Formula, Space group, Case, Method, Remark, Result
In3AlAs4, P-43m, "P on As's site, an ordered alloy, with the pure elements as reservoirs", r2SCAN+rVV10 with HSE06 band edges, not checked against measurements, formation energy with the Fermi level at midgap -0.01 eV; lowest-formation-energy charge state at midgap 0.00 e
cubic ZnTe, -, "Au(Zn), μi = μi(pure element) for every species", r2SCAN+rVV10 with HSE06 band edges, not checked against measurements, formation energy with the Fermi level at midgap 1.21 eV; lowest-formation-energy charge state at midgap -1 e
monoclinic HfZrO4, P21, "C(i), alloy with ordered site occupancies, growth conditions best suited to forming the defect, μ_C − μ_C(elemental) = 0 eV", r2SCAN with HSE06 band edges, a lower state may be missing; not checked against measurements, formation energy with the Fermi level at midgap 5.26 eV
cassiterite (SnO2), -, "Ba(Sn), μi = μi(pure element) for every species", HSE06 hybrid DFT, not checked against measurements, formation energy with the Fermi level at midgap 4.93 eV; lowest-formation-energy charge state at midgap -1 e; charge-state +2 formation energy (EF at the VB maximum) 3.99 eV; charge-state 0 formation energy (EF at the VB maximum) 5.36 eV; charge-state -1 formation energy (EF at the VB maximum) 6.36 eV; charge-state -2 formation energy (EF at the VB maximum) 7.90 eV
tetragonal ZrO2, -, "F(i), μi = μi(pure element) for every species", HSE06 hybrid DFT, a lower state may be missing; not checked against measurements, formation energy with the Fermi level at midgap -1.22 eV; lowest-formation-energy charge state at midgap -1 e; charge-state +3 formation energy (EF at the VB maximum) -5.89 eV; charge-state +1 formation energy (EF at the VB maximum) -2.63 eV; charge-state -1 formation energy (EF at the VB maximum) 1.65 eV
beta-Ga2O3, C2/m, "Pt(i), μi = μi(pure element) for every species", rev-vdW-DF2 with HSE06 band edges, a lower state may be missing; not checked against measurements, formation energy with the Fermi level at midgap 4.25 eV; lowest-formation-energy charge state at midgap 2 e
rhombohedral ZnInGaO4, R3m, "Sc(Ga), μi = μi(pure element) for every species", rev-vdW-DF2 with HSE06 band edges, not checked against measurements, formation energy with the Fermi level at midgap -3.77 eV; lowest-formation-energy charge state at midgap 0.00 e
triclinic Ge4Se3S, P-1, "B(S), ordered compound, μi set to the pure elements", HSE06 hybrid DFT, not checked against measurements, formation energy with the Fermi level at midgap 3.43 eV; lowest-formation-energy charge state at midgap -2 e; charge-state +1 formation energy (EF at the VB maximum) 3.40 eV; charge-state -1 formation energy (EF at the VB maximum) 4.20 eV; charge-state -2 formation energy (EF at the VB maximum) 4.91 eV; charge-state -3 formation energy (EF at the VB maximum) 5.87 eV
Si2ON2, Cmc21, "Ba on Si's site, with the pure elements as reservoirs", r2SCAN with HSE06 band edges, not converged with the cell's size; not checked against measurements, formation energy with the Fermi level at midgap 5.70 eV; lowest-formation-energy charge state at midgap -2 e
monoclinic YAl3N4, Cm, "Sb(Al), chemically ordered alloy, 2a site, 4 N neighbors, mean bond length 1.96 Å, elemental reservoirs", r2SCAN with HSE06 band edges, not checked against measurements, formation energy with the Fermi level at midgap 4.62 eV; lowest-formation-energy charge state at midgap 2 e
B20 RuSi, -, "Co(i), μi = μi(pure element) for every species", HSE06 hybrid DFT, an unsure finite-size correction; a lower state may be missing; a hybrid suits this metal reservoir poorly; not checked against measurements, formation energy with the Fermi level at midgap 3.20 eV; lowest-formation-energy charge state at midgap 1 e; charge-state +1 formation energy (EF at the VB maximum) 2.82 eV; charge-state 0 formation energy (EF at the VB maximum) 3.21 eV; charge-state -2 formation energy (EF at the VB maximum) 4.32 eV
2H-MoTe2, P63/mmc, "Ge on Te's site, with the pure elements as reservoirs", HSE06 hybrid DFT, not checked against measurements, formation energy with the Fermi level at midgap 1.56 eV; lowest-formation-energy charge state at midgap 0.00 e; charge-state 0 formation energy (EF at the VB maximum) 1.56 eV
rock-salt MgO, -, "As(O), μi = μi(pure element) for every species", rev-vdW-DF2 with HSE06 band edges, not checked against measurements, formation energy with the Fermi level at midgap 11.48 eV; lowest-formation-energy charge state at midgap 0.00 e
wurtzite GaN, P63mc, "Si(Ga), μi = μi(pure element) for every species", HSE06 hybrid DFT, not checked against measurements, formation energy with the Fermi level at midgap -1.78 eV; lowest-formation-energy charge state at midgap 1 e; charge-state +1 formation energy (EF at the VB maximum) -3.39 eV
monoclinic WO3, P21/c, "Mg(i), μi = μi(pure element) for every species", r2SCAN with HSE06 band edges, a lower state may be missing; not checked against measurements, formation energy with the Fermi level at midgap -5.88 eV; lowest-formation-energy charge state at midgap 2 e
cuprite (Cu2O), -, "Sb(Cu), μi = μi(pure element) for every species", HSE06 hybrid DFT, not checked against measurements, formation energy with the Fermi level at midgap 1.74 eV; lowest-formation-energy charge state at midgap 0.00 e; charge-state +2 formation energy (EF at the VB maximum) 1.05 eV; charge-state +1 formation energy (EF at the VB maximum) 1.12 eV; charge-state 0 formation energy (EF at the VB maximum) 1.74 eV; charge-state -1 formation energy (EF at the VB maximum) 3.49 eV